crystal & space group & theory & formation energy [eV/atom] & experiment \\
\hline
full-Heusler Rh$_2$HfIn & - & r²SCAN & -0.85 & - \\
Ti2Ta2V6GaAl3C6 & P-6m2 & r²SCAN & -0.66 & - \\
tetragonal YHf$_7$TaAl$_3$ & P4mm & r²SCAN & -0.17 & - \\
WC-type ruthenium monoboride & - & r²SCAN & -0.36 & - \\
tetragonal Mg$_5$Al$_2$Te$_8$ & I$\bar{4}$m2 & r²SCAN+rVV10 & -0.84 & - \\
rhombohedral Zr$_2$Ta$_2$GaB$_6$ & R$\bar{3}$m & r²SCAN & -0.81 & - \\
Ta2VCr3 & P63/mmc & r²SCAN & 0.00 & - \\
cubic Mn$_3$Co$_4$Al & Im$\bar{3}$m & r²SCAN & -0.23 & - \\
tetragonal Ti$_2$ReCo$_2$Be & P4/mmm & PBEsol & -0.33 & - \\
tetragonal TaPt$_2$Be & P4/mmm & r²SCAN & -0.76 & - \\
La2ScAlO6 & I4/m & r²SCAN & -3.70 & - \\
tetragonal ZrTiAl$_6$ & P4/mmm & PBEsol & -0.43 & - \\
Ti$_3$ZrCdCa$_3$O$_{12}$ & P2, #3 & HSEsol & -3.17 & - \\
orthorhombic ScTi$_{14}$Re$_5$OsB$_{18}$ & Amm2 & r²SCAN & -0.92 & - \\
pyrochlore yttrium hafnate & Fd$\bar{3}$m & r²SCAN & -3.83 & - \\
TiTa3W4 & Im-3m & r²SCAN & -0.04 & - \\
Ti3OsB4 & Pmmm & r²SCAN & -1.03 & - \\
Zr6CuSn2 & I4/mcm & r²SCAN+rVV10 & -0.37 & - \\
orthorhombic TiTaC & Pnma & r²SCAN & -0.72 & - \\
tetragonal ZrGa$_3$ & I4/mmm & r²SCAN & -0.51 & - \\
cubic Sc$_6$Hg$_2$N & Fm$\bar{3}$m & PBEsol & -0.81 & - \\
2H-copper gallium oxide & P6$_3$/mmc & r²SCAN+U & -1.60 & - \\
pure-silica chabazite (SiO$_2$) & - & r²SCAN & -3.00 & SiO2 (phase not stated): formation enthalpy -910.9 kJ/mol (298.15 K, solid) \\
monoclinic Ta$_7$C$_3$ & C2/m & r²SCAN & -0.59 & - \\